Crystal & Symmetry & System & Method & Remark & Result \\
\hline
LiAu$_3$ (111) surface & Pm$\bar{3}$m & 4.6 Å thick film & RPBE+D3 & doubtful & D(E) averaged from about 0.2 eV below to about 0.2 eV above E$_F$ 0.195 states/eV per atom \\
GeSi$_2$N$_4$ & Cc & carbon at the nitrogen position (site 4 of 4), sublattice concentration 1/16 & DFT (PBEsol) & - & lattice parameter a 6.562 Å; b-axis length 9.325 Å; c-axis length 5.730 Å; doped-site bond distance d$_{avg}$, averaged over the 3 nearest neighbours 1.851 Å; relative variation of the volume per atom 1.166 % \\
Ag$_2$CuSn (010) surface & P2$_1$/m & 6.8 Å thick film & DFT (PBEsol) & - & specific surface energy 0.88 J/m^2 \\
Cd$_2$HgS$_2$Se (010) surface & Cm & 4.1 Å thick film & DFT (PBE) & doubtful: it includes the strain energy of another functional's geometry & specific surface energy 0.26 J/m^2 \\